| crystal | symmetry | system | functional | remark | result |
|---|---|---|---|---|---|
| C6H8O4 | P-1 | - | r2SCAN+rVV10 | - | m_h* (harmonic average over directions) 3.484 m₀ |
| C22H12N2O2S | P-1 | at 1 GPa | r2SCAN+D3(BJ) | doubtful | m_h* (harmonic average over directions) 5.020 m₀ |
| orthorhombic-I ZrO₂ | Pbca, orthorhombic | - | DFT (PBEsol) | - | m_h* (harmonic average over directions) 1.944 m₀ |
| UO₃ | P6/mmm, hexagonal | - | r2SCAN meta-GGA | - | m_h* (harmonic average over directions) 0.805 m₀; median optical excitation energy 3.571 eV |